Calculated properties

* Nb₆FeCo (Pm3̄, no. 200): r2SCAN meta-GGA Nb 4d PDOS at E_F (states/eV/Nb atom) 0.81, Co 3d PDOS at E_F (states/eV/Co atom) 0.83, Fe 3d PDOS at E_F (states/eV/Fe atom) 0.87
* C₃H₅N₃O₂ (Pna2₁, no. 33): r2SCAN+rVV10 energy separation ΔE to the next valence band 0.00 eV
* SrCoRhGe₂ (I4̄m2, no. 119): r2SCAN meta-GGA Ge 4p electron count per atom (filled states) 3.1, barycentre of the filled part of the Ge 4p band referenced to the Fermi energy -3.28 eV
* Li₃IrH₆ (Pnma, no. 62): r2SCAN meta-GGA energy separation ΔE to the next valence band 0.00 eV